DFT results

PBEsol gives a sheet of GaTe (biaxially strained in plane by +6%) a lowest Γ-point phonon frequency excluding acoustic modes (imaginary reported as negative) of 46.46 cm-1.
PET-OMAD-S (machine-learned potential) gives AlSnLuC2 (space group P-4m2) a lowest Γ-point phonon frequency excluding acoustic modes (imaginary reported as negative) of -62.78 cm-1.
GFN1-xTB (tight binding) gives SnCSi6 (space group R3m) a lowest Γ-point phonon frequency excluding acoustic modes (imaginary reported as negative) of 68.02 cm-1.
EAM (force field) predicts that Al6CuPt2 (space group I4/mmm) (under biaxial strain of +1.5% in the (001) plane) has a lowest Γ-point phonon frequency excluding acoustic modes (imaginary reported as negative) of -43.24 cm-1.